First-principles data

H-passivated Si(001)-2×1, band of the antisymmetric B-H stretch of BH2 bonded to Ge and Si (one mode per cell) at the reacting site after the step BH3(g) + H* → BH2* + H2(g) (at a surface Ge atom next to Si), computational cell 2.4 nm² in area; rev-vdW-DF2 (remark: the product may have lower forms); avg. bond length (stretching bonds): 1.198 Å
glassy InGaZnO4, O atom (bonded to 3 In and 1 Ga; 2.47 Å from the defect) at interstitial H (charge +1; as a hydroxyl; nearest metals Ga at 2.3 Å, Zn at 2.4 Å, Zn at 2.6 Å, In at 2.8 Å and In at 2.8 Å); DFT (r2SCAN) (remark: not checked against measurements; a learned potential made the glass; includes a lasting rearrangement of the glass; without the cell's charged background, about 0.2 eV higher per unit of positive charge; with the core hole its sign may differ); O 1s binding energy shift in the initial-state approximation, relative to the O mean in the pristine film: 0.29 eV; initial-state contribution to the O 1s binding energy shift, referenced to the same atom with no defect present: 0.09 eV
Cl–H bond scission in HCl* to give Cl* and H* on Si-terminated tetragonal MoSi2(112) in the presence of 9.7 preadsorbed N per nm², slab area 1.24 × 10⁻¹⁴ cm² per cell; harmonic transition-state theory on r2SCAN+rVV10//rev-vdW-DF2 (remark: the same calculation in rev-vdW-DF2 missed its lab check on clean surfaces' barriers; the surface itself rearranges; the layer rearranges into a lower form than its reference; the layer has a lower arrangement that the search missed; the barrier may be too high, as the path starts above the reactants' lowest state; may include a further rebuilding of the surface); log10 of the site-normalized backward rate constant in s⁻¹ at unit coverages, 300 °C: -10.2
perovskite SrTiO3 with 1 La for Sr and 1 Al for Ti in 4 formula units, lowest arrangement found, (110) film clamped to the lattice of SrRuO3, space group P1, pseudocubic axes a ≤ b; DFT (LDA) (remark: the same calculation in PBEsol on the r2SCAN+rVV10 structure missed its lab check; for one orientation of the dopants); aa component of the electronic dielectric tensor: 5.64; high-frequency dielectric constant along b: 5.76; ε^∞_cc: 5.72
the gas-phase dissociative ionization e⁻ + BMe(NMe2)2 → BMe(NMe2) + NMe2⁺ + 2 e⁻; r2SCAN-D4//ωB97X-D3(BJ) (remark: not checked against measurements; a ground state's spin is unsure; the ion is taken intact, though it has a lower isomer); thermochemical threshold Eth(0 K): 12.85 eV
bare (0001)-oriented cobalt surface, C atom (bonded to H and 2 C, and to Co of the surface; C-C 1.42 to 1.44 Å, C-surface Co 2.04 Å; one of 3 alike) of intact adsorbed aniline, at a coverage of 1.19/nm²; PBEsol ΔSCF on r2SCAN+rVV10 geometries (remark: not checked against measurements); C 1s CLS after adding the surface's pre-adsorption work function (ref. C in gas-phase aniline, bonded to H and 2 C, non-H neighbours at 1.39 and 1.40 Å): -0.28 eV
bare (110)-oriented molybdenum surface, surface Mo atom (bonded to 10 Mo, and to Si of the adsorbate; level with the adsorbate-free surface's top heavy atom) beside reacted SiH2Cl2 (split into SiH2 (on Mo) and 2 × Cl (on Mo)), at a coverage of 0.89/nm²; r2SCAN on r2SCAN+rVV10 geometries (remark: other products may be lower); Bader atomic charge q(Mo) in the electronic ground state: -0.01 e; Bader charge on Mo in the core-hole state, including the charge of the hole: -0.49 e
an O vacancy near the interface of amorphous SiO2 on amorphous InGaZnO4, 1.6 Å into the amorphous SiO2 from interface 1, total charge +2, reaction: H in the O vacancy + H on a nearby anion → the vacancy + H2; HSE06 + transition-state theory with a kT/h prefactor (remark: one path at one site in one model; an end point may not be fully relaxed; may include a change elsewhere in the stack; more than one step, with one saddle converged; not checked against measurements); log10 of the ZPE-corrected reverse rate constant in s⁻¹ at 125 °C: 10.0; log10 of the ZPE-corrected reverse rate constant in s⁻¹ at 400 °C: 11.4
splitting of W(CH3)4* into co-products W(CH3)3* and CH3* on the (110) face of tungsten; harmonic transition-state theory on RPBE//rev-vdW-DF2; decadic logarithm of the forward rate coefficient in s⁻¹ at 200 °C: 12.6; decadic logarithm of the forward rate coefficient in s⁻¹ at 300 °C: 12.7; decadic logarithm of the forward rate coefficient in s⁻¹ at 400 °C: 12.7; log10 of the site-normalized backward rate constant in s⁻¹ at unit coverages, 300 °C: 4.4
the gas-phase ion-pair formation e⁻ + Rh(iPr-amd)(CO) → Rh(CO)⁻ + iPr-amd⁺ (rearranged) + e⁻, iPr-amd: N,N'-diisopropylacetamidinato; ωB97M-V//ωB97X-D3(BJ) (remark: not checked against measurements); thermochemical threshold Eth(0 K): 7.80 eV
neutral Co atom interacting with a neutral Sn atom in vacuum, lowest state found, referenced to the free atoms; scalar-relativistic ωB97M-V (remark: not checked against measurements); pair interaction energy at an interatomic distance of 1.3 Å: 40.91 eV; pair interaction energy at an interatomic distance of 1.4 Å: 26.30 eV; pair interaction energy at an interatomic distance of 1.5 Å: 16.68 eV; pair interaction energy at an interatomic distance of 1.6 Å: 10.15 eV; pair interaction energy at an interatomic distance of 1.8 Å: 2.924 eV; pair interaction energy at an interatomic distance of 2 Å: -0.035 eV
gas-phase ion-pair dissociation e⁻ + RhF6 → RhF5⁺ + F⁻ + e⁻; ωB97M-V//ωB97X-D3(BJ) (remark: not checked against measurements); thermochemical threshold Eth(0 K): 11.25 eV
cubic Al in Fm-3m, #225, W_Al-O_i pair, supercell with 108 lattice sites; RPBE on rescaled r2SCAN geometries (remark: not checked against measurements; takes r2SCAN's k-mesh correction, which is too large for this functional; may not be converged with the k-mesh; only an order of magnitude, with no vibrational entropy); log10 of the equilibrium association constant K = [XY]/([X][Y]) in dilute solution at 100 °C (pair and free-solute concentrations per host atom): 2.4; log10 of the equilibrium association constant K = [XY]/([X][Y]) in dilute solution at 400 °C (pair and free-solute concentrations per host atom): 1.9
gaseous PN, name: phosphorus mononitride; B2GP-PLYP-D3(BJ)//ωB97X-D3(BJ) (remark: not checked against measurements); vertical EA: -0.06 eV; adiabatic electron affinity: 0.04 eV; E(neutral) − E(anion) at the anion's equilibrium geometry: 0.04 eV
α-cristobalite SiO2(101) with 4.9 single silanols per nm², Mo atom (in Cl3HMoS; bonded to 3 Cl and S, and to O of the surface) of the adsorbed product of the step O-MoCl4* + H2S → O-MoCl3(SH)* + HCl (earlier: MoCl5 binds at O-H and loses Cl as HCl), coverage 0.61 per nm²; HSE06 ΔSCF on r2SCAN+rVV10 geometries (remark: not checked against measurements; the product may have lower forms; less sure, as electrons probably drifted into a level that the hole pulls down; about the mean of a spin-split line; functionals disagree widely; less sure for a transition metal in a compound); core-level Mo 3d5/2 binding-energy shift (relative to Mo bonded to 6 C in gaseous hexacarbonylmolybdenum): 4.02 eV
bare GaN(10-10) surface, ordered monolayer of the thiol C12H26S (R-SH → RS* + H*, R = dodecyl, H* on a surface anion), grafting density 4.06 molecules/nm², 2 per simulation cell; BEEF-vdW on rev-vdW-DF2 geometries (remark: not checked against measurements); average reaction energy per adsorbate (uncoated surface and gas as reference, negative = favourable): -3.19 eV
CH2 adsorbed on Ir(111) precovered with 7.8 CO per nm², 1.03 nm² cell; rev-vdW-DF2 (remark: this method missed its lab check on clean surfaces; the layer rearranges into a higher form than its reference, and a lower one may exist; an adsorbed state may be short-lived); E_ads − E_ads(clean surface), positive if weaker: 0.40 eV
Al- and F-doped o-ZrO2 (Pca2₁), Al on 3.12% of cation sites and F on 1.56% of anion sites, 0 GPa, one Zr31AlO63F quasirandom supercell, spatially uniform +P to −P switching, cross-plane oxygen motion through Pbcm; DFT (r2SCAN) (remark: not checked against measurements); switching barrier Eb: 138.8 meV per formula unit; reaction energy of polarization switching, E_final − E_initial, without dopant rearrangement: 0.1 meV per formula unit; spontaneous polarisation along c, taken as half the switched charge: 70.4 μC/cm2
RuAl(110) with 6.0 Cl per nm² on its terrace, etch step *AlCl2 + *Cl → AlCl3(g) (the Al is an adatom, and takes Cl from the terrace), 1.00 nm² cell; r2SCAN+rVV10 (remark: its electronic state is in doubt; r2SCAN+rVV10's magnetism here may be an artefact); Bader charge of the reacting Al atom at the transition state: 2.26 e; Bader charge of the reacting Cl atom at the transition state: -0.80 e
wurtzite BeO, Ge_{Be}, uncharged; DFT (r2SCAN); d(Ge–O) for the 3 closest O atoms: 1.96 Å; longitudinal force constant ΦL(Ge–O) for the 3 O atoms nearest to Ge: 9.8 eV/Å²; Ge–O distance (4th nearest O atom): 2.23 Å; Ge–O stretching force constant for the 4th nearest O atom: 2.6 eV/Å²
HfZrO4 in Pc, Fe on Hf's site, polar orthorhombic phase, Hf and Zr in alternate (001) planes, charge -1, spin 5/2, about C1 symmetry, nucleus: Zr with 7 O at 2.02 to 2.29 Å, 3.59 Å from the atom with the most spin; hybrid DFT (HSE06) (remark: hardly checked against measurements for such a metal; the isotropic part lacks core polarization); Zr-91 spin-dipolar hyperfine constant A_dip (A∥ = A_iso + 2A_dip): -0.29 MHz
Hf0.5Zr0.5O2:Gd (6.25 cat%) in the monoclinic P21/c phase with compensating V_O on 1.56% of sites, epitaxially strained to the (001) plane of the polar phase at -2% biaxial strain, in its own lowest-energy orientation, single Hf15Zr15Gd2O63 SQS; r2SCAN+rVV10; cell volume normalized per cation site: 34.17 Å³; mean in-plane stress (tensile positive): -9.8 GPa
the reaction SiH2OC(CF3)(CHC(CF3)(O))* → hfac* + SiH2* on Cu(111), hfac: hexafluoroacetylacetonate; RPBE//rev-vdW-DF2 (remark: not checked against measurements); reaction energy E_rxn, non-interacting separate adsorbates: 0.73 eV
amorphous In-Ga-Zn oxide (In:Ga:Zn = 10:1:1), O atom (bonded to 4 In; 2.60 Å from the defect) at interstitial H (charge +1; as a hydroxyl; nearest metals In at 2.7 Å, In at 2.7 Å, In at 2.8 Å, In at 2.8 Å and In at 2.9 Å); DFT (r2SCAN) (remark: not checked against measurements; a learned potential made the glass; without the cell's charged background, about 0.2 eV higher per unit of positive charge; with the core hole its sign may differ); O 1s binding energy shift in the initial-state approximation, relative to the O mean in the pristine film: 0.23 eV; initial-state contribution to the O 1s binding energy shift, referenced to the same atom with no defect present: 0.08 eV
3-layer stack of InSe in AbbA CaaC AbbA stacking, stacking notation starts at the bottom, capitals mark anions; rev-vdW-DF2 (remark: not checked against measurements); perpendicular separation of neighbouring atomic planes across the gap between layers 1 and 2 from the bottom: 3.009 Å; perpendicular separation of neighbouring atomic planes across the gap between layers 2 and 3 from the bottom: 3.009 Å
Zr5AlPb3 in P63/mcm, r2SCAN structure; r2SCAN with spin–orbit coupling; Sharvin conductance per unit area through the (0001) plane: 0.422 ×10¹⁵ S/m²; Sharvin conductance per unit area through the (10-10) plane: 0.208 ×10¹⁵ S/m²; Sharvin conductance per unit area through the (11-20) plane: 0.208 ×10¹⁵ S/m²; Sharvin conductance per unit area through the (10-11) plane: 0.365 ×10¹⁵ S/m²
SiC in F-43m, C on Si's site at the intrinsic stacking fault on (111), charge 0; PBEsol on rescaled r2SCAN geometries (VASP) (remark: not checked against measurements); segregation energy at the site closest to the fault plane (negative = bound): 0.013 eV; segregation energy at the lowest-energy site near the fault (negative = bound): -0.020 eV
gas-phase reaction P(NEt2)3 → P(NHEt)(NEt2)2 + C2H4; r2SCAN-D4//PBE0-D3(BJ) (remark: not checked against measurements); Δ‡H at 298 K (one step): 272.8 kJ mol⁻¹
interstitial B at the Al3Sc(111)/N-terminated WC-type TaN(0001) interface, areal solute density 1/0.87 nm⁻², commensurate 1:4 surface cells, θ = 0°, ε(TaN) = -1.6%, -1.6%; DFT (r2SCAN) (remark: not checked against measurements; an idealized interface, with no sites tried inside the TaN; the conductor would break within itself first; the fracture surfaces are metastable); free surface segregation energy, bulk Al3Sc interstitial site → Al3Sc fracture surface (negative when surface-bound): -1.09 eV
α-Al2O3 in R-3c, Hf on Al's site, net spin 1 μB at charge 0 and 0 μB at charge -1; hybrid DFT (HSE06) (remark: such energies were too low in their lab check); E_abs for electron photoemission to the conduction band from q = -1 (vertical): 3.16 eV; vertical emission energy for radiative capture of a hole by the defect in charge state -1: 4.96 eV
the gas-phase ion-pair formation e⁻ + MnCp → Mn⁺ + Cp⁻ + e⁻; r2SCAN-D4//ωB97X-D3(BJ) (remark: not checked against measurements); thermochemical threshold Eth(0 K): 8.14 eV
amorphous indium gallium zinc oxide with an atomic ratio of In:Ga:Zn = 5:1:3, O atom (bonded to 3 In and 1 Zn at 2.02 to 2.40 Å), quenched sample no. 1, free of defects; HSE06 on r2SCAN geometries (remark: such values missed their lab check; a learned potential made the glass); ¹⁷O quadrupolar coupling constant C_Q: 3.41 MHz